DFT results

At the r²SCAN level, an O atom (bonded to 2 In and 1 Zn; 2.57 Å from the defect) at interstitial H (charge -1; as H on metal; nearest metals Zn at 1.7 Å, In at 1.9 Å, Zn at 2.2 Å, In at 2.5 Å and Zn at 2.9 Å) in amorphous In-Zn oxide (In:Zn = 1:3) (remark: not checked against measurements; a learned potential made the glass; usually not the lowest form at this charge; without the cell's charged background, about 0.2 eV higher per unit of positive charge; with the core hole its sign may differ) shows an initial-state O 1s binding-energy shift (relative to its element's mean in the defect-free film) of -0.13 eV and an initial-state O 1s binding-energy shift (relative to the same atom without the defect) of -0.16 eV.
According to r²SCAN, an O atom (bonded to 2 In, 1 Ga and 1 Zn; 3.27 Å from the defect) at an O vacancy holding two H (charge +2; as one H on metal and a hydroxyl; the missing O was bonded to 2 In and 2 Ga; nearest metals Ga at 1.7 Å, In at 2.3 Å, In at 2.4 Å, Ga at 2.6 Å and In at 3.5 Å) in non-crystalline In–Ga–Zn oxide with [In]:[Ga]:[Zn] = 3:2:1 (remark: not checked against measurements; a learned potential made the glass; without the cell's charged background, about 0.2 eV higher per unit of positive charge; with the core hole its sign may differ) has an initial-state O 1s binding-energy shift (relative to its element's mean in the defect-free film) of 0.56 eV and an initial-state O 1s binding-energy shift (relative to the same atom without the defect) of 0.09 eV.
According to r²SCAN, an O atom (neighbours Zn at 2.02 Å (which has 4 O), In at 2.17 Å (5 O), In at 2.20 Å (5 O), In at 2.43 Å (6 O)) in amorphous indium zinc oxide with an atomic In:Zn ratio of 2:1 (pristine structure from quench run 4) (remark: not checked against measurements; a learned potential made the glass) has an initial-state O 1s binding-energy shift (relative to its element's mean in the defect-free film) of -0.21 eV.
According to r²SCAN, an O atom (bonded to 2 Ga and 1 Zn; 2.78 Å from the defect) at interstitial H (charge +1; as a hydroxyl; nearest metals Zn at 2.2 Å, Zn at 2.5 Å, Ga at 2.7 Å, Zn at 2.7 Å and Ga at 2.8 Å) in amorphous gallium zinc oxide with an atomic Ga:Zn ratio of 1:1 (remark: not checked against measurements; a learned potential made the glass; includes a lasting rearrangement of the glass; without the cell's charged background, about 0.2 eV higher per unit of positive charge; with the core hole its sign may differ) has an initial-state O 1s binding-energy shift (relative to its element's mean in the defect-free film) of 0.23 eV and an initial-state O 1s binding-energy shift (relative to the same atom without the defect) of 0.00 eV.
At the r²SCAN level, an O atom (bonded to 4 Zn; 3.74 Å from the defect) at interstitial H (charge +1; as a hydroxyl; nearest metals Zn at 2.3 Å, Zn at 2.4 Å, Zn at 2.5 Å, Zn at 2.6 Å and Zn at 3.1 Å) in amorphous indium zinc oxide with an atomic In:Zn ratio of 1:5 (remark: not checked against measurements; a learned potential made the glass; without the cell's charged background, about 0.2 eV higher per unit of positive charge; with the core hole its sign may differ) shows an initial-state O 1s binding-energy shift (relative to its element's mean in the defect-free film) of 0.33 eV and an initial-state O 1s binding-energy shift (relative to the same atom without the defect) of 0.26 eV.
According to r²SCAN, an O atom (neighbours Ga at 1.83 Å (which has 4 O), Ga at 1.92 Å (5 O), Ga at 2.05 Å (5 O)) in amorphous gallium zinc oxide with an atomic Ga:Zn ratio of 5:1 (pristine structure from quench run 6) (remark: not checked against measurements; a learned potential made the glass) has an initial-state O 1s binding-energy shift (relative to its element's mean in the defect-free film) of -0.10 eV.
According to r²SCAN, an O atom (bonded to 3 In and 1 Zn; 2.91 Å from the defect) at interstitial H (charge -1; as H on metal; nearest metals In at 1.8 Å, In at 2.1 Å, In at 2.8 Å, In at 3.1 Å and In at 3.2 Å) in amorphous indium zinc oxide with an atomic In:Zn ratio of 5:1 (remark: not checked against measurements; a learned potential made the glass; usually not the lowest form at this charge; without the cell's charged background, about 0.2 eV higher per unit of positive charge; with the core hole its sign may differ) has an initial-state O 1s binding-energy shift (relative to its element's mean in the defect-free film) of -0.16 eV and an initial-state O 1s binding-energy shift (relative to the same atom without the defect) of 0.06 eV.
According to r²SCAN, an O atom (bonded to 1 In and 2 Ga; 3.69 Å from the defect) at interstitial H (charge -1; as a hydroxyl; nearest metals In at 2.6 Å, In at 2.8 Å, In at 2.8 Å, In at 2.8 Å and Ga at 2.8 Å) in amorphous indium gallium oxide with an atomic In:Ga ratio of 2:1 (remark: not checked against measurements; a learned potential made the glass; metals trap two of the electrons, and in HSE06 such forms are almost never as stable as charge +1; includes a lasting rearrangement of the glass; without the cell's charged background, about 0.2 eV higher per unit of positive charge; with the core hole its sign may differ) has an initial-state O 1s binding-energy shift (relative to its element's mean in the defect-free film) of 0.30 eV and an initial-state O 1s binding-energy shift (relative to the same atom without the defect) of 0.10 eV.